{"compound": "melt-quenched amorphous W51Zr13B36", "method": "r²SCAN", "remark": "a learned potential made the glass", "density [g/cm3]": 13.52, "CN_avg": 11.3, "mean bond length [Å]": 2.662, "formation energy relative to the pure elements [eV per atom]": -0.0488}
{"compound": "glassy 53.8Ga2O3·46.2SnO2", "method": "r2SCAN with HSE06's shift", "remark": "a learned potential made the glass", "computed Tauc bandgap Eg [eV]": 2.64, "optical constant n at 633 nm": 1.961}
{"compound": "glassy Ga30As25Se14S31", "method": "r2SCAN with HSE06's shift", "remark": "a learned potential made the glass; this method failed a lab check: Tauc gap, between like materials", "computed Tauc bandgap Eg [eV]": 1.57}
{"compound": "glassy Si0.6Mg0.4O0.702N0.598", "method": "r2SCAN with HSE06's shift", "remark": "a learned potential made the glass", "computed Tauc bandgap Eg [eV]": 5.00, "optical constant n at 633 nm": 1.795}
{"compound": "amorphous As31Ga17Te29Se23", "method": "r2SCAN+rVV10", "remark": "a learned potential made the glass", "density [g/cm3]": 5.047, "modulus of elasticity in tension [GPa]": 24.2, "CN_avg": 2.83, "mean bond length [Å]": 2.541, "formation energy relative to the pure elements [eV per atom]": -0.156}
{"compound": "glassy (In2O3)0.379(SnO2)0.571(Ga2O3)0.05", "method": "r2SCAN with HSE06's shift", "remark": "a learned potential made the glass", "optical constant n at 633 nm": 2.091}
{"compound": "glassy Si0.74Mg0.18B0.08O1.407N0.248", "method": "r²SCAN", "remark": "a learned potential made the glass", "static relative permittivity εr": 5.89}
{"compound": "glassy Ge44Sb17Se39", "method": "r2SCAN with HSE06's shift", "remark": "a learned potential made the glass", "optical constant n at 1550 nm": 4.180}
{"compound": "amorphous Zn50In29Ga21 oxide", "method": "r2SCAN+rVV10", "remark": "a learned potential made the glass", "density [g/cm3]": 5.897, "modulus of elasticity in tension [GPa]": 98.0, "mean coordination of the cations": 4.61, "mean bond length [Å]": 2.023, "formation energy relative to the pure elements [eV per atom]": -1.72}
{"compound": "melt-quenched amorphous Fe67Zr20B13", "method": "r²SCAN", "remark": "a learned potential made the glass", "density [g/cm3]": 7.180, "CN_avg": 12.0, "mean bond length [Å]": 2.640, "formation energy relative to the pure elements [eV per atom]": -0.000462}
{"compound": "amorphous Si29S71", "method": "r2SCAN with HSE06's shift", "remark": "a learned potential made the glass; this method failed a lab check: Tauc gap, between like materials", "computed Tauc bandgap Eg [eV]": 3.65}
{"compound": "glassy Si0.69Mg0.31O0.461N0.819", "method": "r2SCAN+rVV10", "remark": "a learned potential made the glass", "density [g/cm3]": 2.904, "modulus of elasticity in tension [GPa]": 174, "mean coordination of the cations": 4.21, "mean bond length [Å]": 1.851, "formation energy relative to the pure elements [eV per atom]": -1.75}
{"compound": "glassy Si0.65Ba0.3B0.05O0.486N0.793", "method": "r2SCAN+rVV10", "remark": "a learned potential made the glass", "mean bond length [Å]": 2.230, "formation energy relative to the pure elements [eV per atom]": -1.88}
{"compound": "amorphous Zn62Si24W14 oxide", "method": "r²SCAN", "remark": "a learned potential made the glass", "static relative permittivity εr": 9.82}
{"compound": "amorphous Zn50Ge26In13Sn11 oxide", "method": "r²SCAN", "remark": "a learned potential made the glass", "static relative permittivity εr": 12.2}
{"compound": "amorphous Si69Zr16Al15 oxide", "method": "r2SCAN with HSE06's shift", "remark": "a learned potential made the glass", "computed Tauc bandgap Eg [eV]": 6.03, "optical constant n at 633 nm": 1.595}